{"compound": "trigonal CuPbF6", "space_group": "P-3, #147", "method": "DFT-PBEsol", "remark": "doubtful", "net moment [μB per atom]": 0.05}
{"compound": "VMnIrRh", "space_group": "Pmmm", "method": "optB88-vdW", "remark": "doubtful", "net moment [μB per atom]": 0.40}
{"compound": "rhombohedral Ga4BN4Sb", "space_group": "R3m, #160", "method": "MACE-MPA-0 (machine-learned potential)", "bulk modulus [GPa]": 77}
{"compound": "rhombohedral Sc4FePd2Zn", "space_group": "R-3m, #166", "method": "PET-OMat-S (machine-learned potential)", "lowest optical phonon at the zone centre (negative if imaginary) [cm⁻¹]": 78.09}
{"compound": "La2TiZnAs2O2", "space_group": "P-4m2", "system": "+1.5% uniaxial strain along [100]", "method": "PBEsol+DMFT", "largest lasting moment of a d shell in the paramagnet [μB]": 0.491, "largest instantaneous moment of a d shell [μB]": 1.698, "mass enhancement of the quasiparticles": 1.359}
{"compound": "6R-TaS2", "system": "under +2.4% shear between [11-20] and [0001]", "method": "DFT (LDA)", "calculated band gap [eV]": 0.00}
{"compound": "hexagonal Hf4NiGaN2", "space_group": "P-6m2, #187", "method": "RPA@r2SCAN", "energy of formation [eV per atom]": -1.03}
{"compound": "rhombohedral ordered Ga0.5Al0.5P", "space_group": "R3m, #160", "system": "at the lattice parameters of GaAlAs2", "method": "optB88-vdW", "hole mass (harmonic mean over directions) [m_e]": 0.218}
{"compound": "orthorhombic YWO4", "space_group": "Cmmm, #65", "system": "+1.5% biaxial strain parallel to (010)", "method": "DFT-r2SCAN", "longest distance from W to its first shell of neighbours [Å]": 2.060, "strain normal to the (010) plane [%]": -0.772}
{"compound": "trigonal Ba2CdS3", "space_group": "P-3m1, #164", "method": "DFT-HSE06", "calculated band gap [eV]": 3.02}
{"compound": "monoclinic BaIn4As2", "space_group": "C2/m, #12", "method": "DFT-PBEsol", "volume [Å³ per atom]": 27.4}
{"compound": "tetragonal AuZn2Ga", "space_group": "P4/mmm, #123", "method": "DFT-PBEsol", "density of states within about 0.2 eV of the Fermi level [states/eV per atom]": 0.269, "mean Fermi velocity [10⁵ m/s]": 10.02}